DFT results

compound, case, functional, remark, ¹⁷O Fermi contact term [MHz], ¹⁷O hyperfine principal value (smallest in magnitude) [MHz], ¹⁷O hyperfine tensor eigenvalue of second-largest magnitude [MHz], largest-magnitude principal component of the oxygen-17 hyperfine interaction [MHz]
amorphous InGaZnO4 (cooled at 3 K/ps), "O atom (neighbours Ga at 1.92 Å (which has 4 O), Zn at 1.94 Å (4 O), Ga at 2.00 Å (4 O), Ga at 2.18 Å (5 O); 2.53 Å from the defect) at interstitial H (charge 0; as H on metal; nearest metals Zn at 1.8 Å, Zn at 2.1 Å, In at 2.6 Å, Zn at 2.8 Å and In at 3.1 Å)", HSE06 on r²SCAN geometries, a learned potential made the glass; the structure isn't a minimum in HSE06; this form is never the stable one in HSE06, -19.4, -9.7, -9.8, -38.7